{"formula": "bare Ru(0001)", "case": "one impact of a neutral 35 eV Ar atom, incident along the normal, aimed at a point 0.1 Å from the middle of the widest gap between the top atoms, on a line that passes 1.46 Å from Ru at the top and 1.58 Å from Ru at the top, slab at 0 K", "xc": "r²SCAN molecular dynamics", "remark": "not checked against measurements; one trajectory, not a mean", "Ar kinetic energy after reflection [eV]": 2.24, "ratio of outgoing to incoming kinetic energy for scattered argon [%]": 6.4, "θf (scattered Ar, from normal) [°]": 1, "scattering angle of reflected Ar relative to the incident direction [°]": 179}
{"formula": "polar o-HfO2 with 6.25% of the cations replaced by Ce", "case": "(001) film at 0% biaxial strain, one quasi-random Hf30Ce2O64 cell, single domain, axis 1 the long one and 3 along the polarization as counted from fluorite", "xc": "DFT (LDA)", "remark": "not checked against measurements", "clamped-film piezoelectric coefficient d33,f along the film normal [pm/V]": -3.98}
{"formula": "organosilicate glass (SiCOH) with one methyl group to three Si (modelled as Si30C10O55H30)", "case": "reaction Si-O + HCl → Si-Cl + H-O of one molecule with one Si-O bond, at one 1.63 Å bond picked for a low product, with the attacked Si bonded to 3 O and 1 C, and the leaving O to 2 Si at an angle of 151° to the bond", "xc": "r²SCAN+rVV10", "remark": "barely checked against measurements; the glass is a bond-switching model; probably about 0.2 eV too low, to judge by coupled cluster on molecules", "reaction barrier measured from the free molecule and the empty glass [eV]": 1.07, "E_act with respect to the molecule's most favorable state next to the bond [eV]": 1.18}
{"formula": "ZrCl4/m-HfO2(-111), hydroxylated (terminal OH: 2.3 nm⁻², bridging OH: 2.3 nm⁻², H2O: 2.3 nm⁻²)", "case": "coverage 0.76 per nm², intact", "xc": "RPBE-D3//r²SCAN+rVV10", "remark": "not checked against measurements; a bond of the surface opens", "adsorption energy E_ads (negative = exothermic) [eV]": -1.94}
{"formula": "a shorted capacitor of polar (Pca21) HfO2 (001) between Mo(110) electrodes", "case": "8 cation planes thick, bcc Mo strained to fit the film, abrupt single-domain model, polarization counted from cubic fluorite", "xc": "TASK on r²SCAN+rVV10 geometries", "remark": "not checked against measurements", "out-of-plane electric field in the film (negative when opposite to the polarization) [MV/cm]": 1.5}
{"formula": "NTi2", "sg": "P42/mnm", "case": "vacancy-assisted Ru migration, on Ti's site, paired with a vacancy of Ti, rich limits set by the pure elements or spontaneous vacancies, ignoring other compounds", "xc": "PBEsol on r²SCAN geometries", "remark": "the same calculation in r2SCAN missed its lab check; diffusion in real samples may be far faster", "Ea for diffusion, equilibrium cv, Ti-rich [eV]": 6.55, "Ea for diffusion, equilibrium cv, N-rich [eV]": 4.34}
{"formula": "V_O–2H complex in low-density a-InGaZnO4 (4.75 g/cm³)", "case": "mean over sites", "xc": "hybrid DFT (HSE06)", "remark": "a learned potential made the glass; not checked against measurements", "lowest Em for one H jump from metal to metal, charge 0 [eV]": 0.66}
{"formula": "Si-H bond breaking in SiF3-H (etch species: HF2⁻, solvent: water)", "case": "3 further explicit waters, etchant at 1 mol/L, associative path", "xc": "PBE0-D3(BJ)/SMD//B3LYP-D4", "remark": "this method missed its lab check; rough, as its top isn't a saddle", "maximum Gibbs energy rise from the reactants or any minimum to a later transition state at 25 °C [kJ/mol]": 32.4, "common logarithm of the transition-state theory (TST) rate per bond per second in 1 molar etchant at 25 °C": 7.1}
{"formula": "non-crystalline SiO2 with 4.1 surface OH groups per square nanometer", "case": "reaction [C2H3O2]* + MoCl5 → Cl* + [C2H3O2]MoCl4 at a full inhibitor layer of acetic acid (bound by AcOH + OH* → C2H3O2* + H2O; 3.4 per nm²), 1.45 nm² cell", "xc": "rev-vdW-DF2//r²SCAN+rVV10", "remark": "not checked against measurements; one patch of a glass that a learned potential made; the slab has a lower form", "reaction energy with the products still adsorbed, referenced to the separated reactants [eV]": -0.82, "energy of the separated products relative to the separated reactants [eV]": -0.07}
{"formula": "vanadium-doped tetragonal ZrO2 (P42/nmc), 12.5% of cation sites occupied by V, with compensating vacancies on 3.12% of cation sites", "case": "stress-free, one quasi-random Zr27V4O64 cell", "xc": "DFT (PBEsol)", "remark": "not checked against measurements; the tetragonal cell is distorted, and is tetragonal only on average", "ε∞ (mean)": 5.71}
{"formula": "gas-phase dissociation CFCl3⁺ (in loosely held pieces) → CFCl2⁺ + Cl", "xc": "ωB97M-V//ωB97X-D3(BJ)", "remark": "not checked against measurements", "D(0 K) [eV]": 0.18}
{"formula": "CH2CHCH on Ni-terminated delta-Ni2Si(100) (axes b < a < c)", "xc": "RPBE//rev-vdW-DF2", "remark": "the same calculation in rev-vdW-DF2 missed its lab check", "formation energy with CH4(g) and H2(g) as reference states [eV]": 3.85}